Compound & Symmetry & Case & Functional & Result \\
\hline
WMo3 & Fm-3m, #225 & - & r2SCAN & TCR at room temperature 0.38 % per K; volume resistivity at 77 K 0.72 μΩ-cm; lowest 8 nm nanowire resistivity among the three axes at room temperature 16 μΩ-cm; 300 K current-weighted mean free path of conduction electrons 13 nm; τ_Drude (300 K) 13 fs; carrier thermal conductivity at room temperature according to the Wiedemann–Franz law 110 W m⁻¹ K⁻¹ \\
YMnS3 & Pnma, #62 & - & r2SCAN & shortest Mn–S bond length 2.37 angstrom; shortest Y–S bond length 2.73 angstrom \\
Rb2U2O7 & P21/c & holes & r2SCAN+SOC & thermoelectric power (TEP) at 600 K with doping of 1e+18 per cubic centimetre 721 μV K⁻¹; thermoelectric power (TEP) at 600 K with doping of 1e+19 per cubic centimetre 523 μV K⁻¹; thermoelectric power (TEP) at 600 K with doping of 1e+20 per cubic centimetre 326 μV K⁻¹; thermoelectric power (TEP) at 600 K with doping of 1e+21 per cubic centimetre 138 μV K⁻¹ \\
Bi3InMo2O12 & C2/c & at 300 K & r2SCAN & median mean free path Λ of thermal energy carriers 11 nm; median speed of heat-carrying phonons 1.8 km/s; median phonon lifetime (heat-carrying modes) 6.9 ps \\